DFT results

rhombohedral calcium hafnate [R3c]; r2SCAN meta-GGA; calculated density: 6.81 g cm⁻³; signed distance to the hull of all other phases (positive above): 16 meV per atom; energy of cohesion: 7.03 eV/atom
TiW7Si13N28 [R3]; r2SCAN meta-GGA; calculated density: 6.63 g cm⁻³; signed distance to the hull of all other phases (positive above): 45 meV per atom; energy of cohesion: 6.29 eV/atom
BaSrHf2O6 [#123]; r2SCAN meta-GGA; calculated density: 7.89 g cm⁻³; signed distance to the hull of all other phases (positive above): 19 meV per atom; energy of cohesion: 6.99 eV/atom
trigonal Hf<sub>4</sub>Se<sub>7</sub>S [P3m1]; r2SCAN+rVV10; calculated density: 7.22 g cm⁻³; signed distance to the hull of all other phases (positive above): 1 meV per atom; energy of cohesion: 5.64 eV/atom
cubic Pd<sub>8</sub>AlSi<sub>3</sub> [Pm-3m]; r2SCAN meta-GGA; calculated density: 8.63 g cm⁻³; energy of cohesion: 4.85 eV/atom; DOS at the Fermi level: 0.446 per eV per atom
triclinic HgSn<sub>13</sub>Se<sub>26</sub> [P-1]; r2SCAN+rVV10; calculated density: 5.89 g cm⁻³; signed distance to the hull of all other phases (positive above): 13 meV per atom; energy of cohesion: 3.32 eV/atom; DOS at the Fermi level: 0.10 per eV per atom
MgRu3Os3Al2Si7 [P-1]; r2SCAN+rVV10; calculated density: 8.50 g cm⁻³; signed distance to the hull of all other phases (positive above): 2 meV per atom; energy of cohesion: 6.13 eV/atom
orthorhombic Y<sub>5</sub>Ni<sub>10</sub>Cu<sub>2</sub> [Imm2]; r2SCAN meta-GGA; calculated density: 7.25 g cm⁻³; signed distance to the hull of all other phases (positive above): 51 meV per atom; energy of cohesion: 4.69 eV/atom; DOS at the Fermi level: 0.47 per eV per atom
hexagonal V<sub>3</sub>C<sub>2</sub>As<sub>2</sub> [P6<sub>3</sub>/mmc]; r2SCAN meta-GGA; calculated density: 6.38 g cm⁻³; signed distance to the hull of all other phases (positive above): 178 meV per atom; energy of cohesion: 5.36 eV/atom; DOS at the Fermi level: 0.50 per eV per atom
tetragonal Mo<sub>3</sub>Ge<sub>2</sub>Si<sub>4</sub> [I4/mmm]; r2SCAN meta-GGA; calculated density: 7.23 g cm⁻³; signed distance to the hull of all other phases (positive above): 32 meV per atom; energy of cohesion: 5.14 eV/atom; DOS at the Fermi level: 0.07 per eV per atom
orthorhombic HfFeP [Pnma]; r2SCAN meta-GGA; calculated density: 10.45 g cm⁻³; signed distance to the hull of all other phases (positive above): 19 meV per atom; energy of cohesion: 5.76 eV/atom; DOS at the Fermi level: 0.39 per eV per atom
tetragonal MnRh<sub>2</sub>ZnSb [I4/mmm]; r2SCAN meta-GGA; calculated density: 9.08 g cm⁻³; signed distance to the hull of all other phases (positive above): 20 meV per atom; energy of cohesion: 4.10 eV/atom; DOS at the Fermi level: 0.30 per eV per atom
Si2Se3 [R-3]; optB86b-vdW; calculated density: 3.71 g cm⁻³; signed distance to the hull of all other phases (positive above): 10 meV per atom
monoclinic Rb<sub>12</sub>Zn<sub>17</sub>GeS<sub>24</sub> [C2]; r2SCAN meta-GGA; calculated density: 3.75 g cm⁻³; signed distance to the hull of all other phases (positive above): 31 meV per atom; energy of cohesion: 3.13 eV/atom
tetragonal Sr<sub>4</sub>CaSi<sub>3</sub> [I4/mcm]; r2SCAN meta-GGA; calculated density: 3.14 g cm⁻³; signed distance to the hull of all other phases (positive above): 10 meV per atom; energy of cohesion: 3.42 eV/atom; DOS at the Fermi level: 0.15 per eV per atom
cubic Ag<sub>3</sub>SO<sub>4</sub> [Fm-3m]; r2SCAN meta-GGA; calculated density: 6.33 g cm⁻³; signed distance to the hull of all other phases (positive above): -38 meV per atom; energy of cohesion: 3.77 eV/atom
PrYPt [Pnma]; DFT (PBEsol); calculated density: 9.23 g cm⁻³; DOS at the Fermi level: 0.87 per eV per atom
N-niobia; r2SCAN meta-GGA; calculated density: 4.46 g cm⁻³; signed distance to the hull of all other phases (positive above): -71 meV per atom; energy of cohesion: 6.75 eV/atom [experiment: Nb2O5 (phase not stated): density = 4.6 g/cm³ (given as specific gravity), cohesive energy = 6.79 eV per atom]
orthorhombic ZrSn<sub>2</sub>O<sub>6</sub> [Pbcn]; r2SCAN meta-GGA; calculated density: 6.47 g cm⁻³; signed distance to the hull of all other phases (positive above): 30 meV per atom; energy of cohesion: 5.68 eV/atom
tetragonal TaRh [P4/mmm]; r2SCAN meta-GGA; calculated density: 15.11 g cm⁻³; signed distance to the hull of all other phases (positive above): 23 meV per atom; energy of cohesion: 7.16 eV/atom; DOS at the Fermi level: 0.71 per eV per atom
tetragonal CsIr<sub>4</sub>Al<sub>3</sub>Sn [P4/nmm]; r2SCAN+rVV10; calculated density: 10.79 g cm⁻³; energy of cohesion: 5.82 eV/atom; DOS at the Fermi level: 0.252 per eV per atom
tetragonal CaPbCdF<sub>6</sub> [P4/nmm]; r2SCAN+rVV10; calculated density: 6.11 g cm⁻³; signed distance to the hull of all other phases (positive above): 26 meV per atom; energy of cohesion: 4.44 eV/atom
Zr4C2PCl2 [P63/mmc]; DFT (PBEsol); calculated density: 5.24 g cm⁻³; signed distance to the hull of all other phases (positive above): 12 meV per atom; DOS at the Fermi level: 0.33 per eV per atom
orthorhombic Zr<sub>2</sub>TaC<sub>3</sub> [Immm]; r2SCAN meta-GGA; calculated density: 8.97 g cm⁻³; signed distance to the hull of all other phases (positive above): 10 meV per atom; energy of cohesion: 7.94 eV/atom; DOS at the Fermi level: 0.22 per eV per atom